Simulation summary

CdSnS2 in P4/mmm, No. 123, (110) slab, 11.1 Å thick / PBE+D3(BJ) / surface energy: 0.44 J/m^2
Ga6TeSe5 in Cm, No. 8 / SevenNet-l3i5+D3(BJ) (machine-learned potential) / compression modulus: 28 GPa
MgLu in P-6m2, No. 187 / PET-MAD-S 1.6 (machine-learned potential) / compression modulus: 41 GPa
Sc2Se2Te in R3m, No. 160 / r2SCAN+rVV10 / theoretical Eg^dir: 1.307 eV
SrAgAs in P6_3/mmc, No. 194, (11-20) slab, 8.9 Å thick / LDA / valence band maximum below the vacuum level: 3.92 eV
Sb4S3Te3 in Cm / LDA (remark: doubtful: it includes the strain energy of another functional's geometry) / ΔHf: -0.18 eV atom⁻¹
Co3Ni2Si10 in R-3m, No. 166 / optB88-vdW / density of states within about 0.4 eV of the Fermi energy: 0.240 states/eV per atom
GeSiO4 in Cmmm, No. 65, N_O (next to 2 Ge and 1 Si), 1 out of 16 / GGA-PBEsol / net μ_spin per cell: 1 μ_B / largest on-site spin moment: 0.288 μ_B
RuCuAl4 in P2_1/m, No. 11 / GGA-PBEsol / density of states within about 0.4 eV of the Fermi energy: 0.409 states/eV per atom
BaPb in Cmcm, No. 63, (010) slab, 19.4 Å thick / GGA-PBE / work function: 2.06 eV
ZrSn2S6, Sb_Sn in a sheet, 1 out of 6 / HSE / theoretical largest spacing between adjacent energy levels near the Fermi level: 0.765 eV / theoretical HOMO-LUMO gap: 0.341 eV / largest on-site spin moment: 0.152 μ_B
W2MoS3Se3 in Cm, sheet, 1 layer / HSE06@PBE / theoretical VBM–CBM gap: 2.31 eV
In5P2As2Sb in Cm, neutral P-on-As antisite (site 2 of 2), 30-atom cell, from the pure elements / GGA-PBE (remark: doubtful: it includes the strain energy of another functional's geometry) / energy of formation: -0.12 eV
D019 WCo3 in P63/mmc, neutral W vacancy, 24-atom cell / GGA-PBEsol / density of states within about 0.4 eV of the Fermi energy: 1.051 states/eV per atom / degree of spin polarisation around EF: -29.76 % / net μ_spin per cell: 10.74 μ_B / largest on-site spin moment: 0.967 μ_B
CsRbKCrF6 in F-43m / r²SCAN / theoretical largest spacing between adjacent energy levels near the Fermi level: 3.591 eV / theoretical HOMO-LUMO gap: 3.591 eV
cadmium oxide (CdO) in Fm-3m, No. 225, (001) slab, 11.8 Å thick / LDA (remark: doubtful) / work function: 5.28 eV
Ga3AlAs4 in P1, No. 1, neutral Vac_Al, +1% biaxial strain in the (001) plane (cubic {311}), 32-atom supercell / GGA-PBEsol / mean radial displacement of the defect's first coordination shell (positive outward): -0.264 Å / maximum displacement of a host atom from its unrelaxed position: 0.295 Å
cubic STO, Ta_Ti, 1 out of 7 / MS2 (remark: doubtful) / net μ_spin per cell: 0.325 μ_B / largest on-site spin moment: 0.050 μ_B
In2GaSb3 in Imm2, No. 44 / PET-OMat-S (machine-learned potential) / ΔHf: -0.11 eV atom⁻¹
Be4TiV in F-43m, neutral Be vacancy, 24-atom cell / GGA-PBEsol / mean radial displacement of the defect's first coordination shell (positive outward): 0.025 Å / maximum displacement of a host atom from its unrelaxed position: 0.073 Å
Ta2MoWSe8 in Imm2, No. 44, Sb_Se (site 2 of 4), 6.25% Sb-doped / PBE+D3(BJ) / density of states within about 0.4 eV of the Fermi energy: 0.350 states/eV per atom
WMoSe4 in Pmmn, No. 59, two-dimensional (2D) nanosheet, 1L nanosheet / r2SCAN+rVV10 (remark: doubtful: it includes the strain energy of another functional's geometry) / ΔHf: -0.61 eV atom⁻¹
Li2ZrMoO6 in R3, No. 146, Ta_Mo, 1 out of 4 / GGA-PBEsol / a: 5.249 Å / unit cell dimension c: 14.04 Å / mean dopant-site bond length (CN = 6): 1.991 Å / volume change per atom: 0.494 %
rocksalt magnesium oxide, (110) slab, 18.0 Å thick / HSEsol / theoretical Eg^dir: 3.521 eV; vs observed: bulk MgO (rocksalt, Fm-3m): band gap = 7.67 eV (direct)
calcium carbide (CaC2) in I4/mmm, No. 139, (001) slab, 6.3 Å thick / GGA-PBEsol / surface energy: 0.71 J/m^2
wurtzite ZnS in P63mc, (11-20) surface, 5.7 Å film / PBE+D4 (remark: doubtful: it includes the strain energy of another functional's geometry) / surface energy: 0.64 J/m^2
zincblende zinc selenide, (110) slab, 15.9 Å thick / LDA / theoretical VBM–CBM gap: 1.46 eV; vs observed: bulk ZnSe (F-43m): band gap = 2.58 eV (298 K, direct)
TaNbC2 in P4/mmm, No. 123, (110) slab, 4.4 Å thick / MACE-MPA-0 (machine-learned potential) / surface energy: 1.86 J/m^2
YRe2SiC in Cmcm, No. 63 / PET-MAD-S 1.6 (machine-learned potential) / ΔHf: -0.57 eV atom⁻¹
Mo2SSe3 in P-1, No. 2, neutral Mo_i, 24-atom host supercell / optB88-vdW (remark: doubtful: the moment doesn't fit the electron count, so bands are partly filled on this k-mesh) / theoretical HOMO-LUMO gap: 0.000 eV
RuRh in P-6m2, No. 187, (11-20) slab, 8.1 Å thick / RPBE / density of states within about 0.2 eV of the Fermi energy: 1.672 states/eV per atom
LuScSbBi in R3m, No. 160, (11-20) slab, 8.6 Å thick / PET-OMAD-S (machine-learned potential) / surface energy: 0.87 J/m^2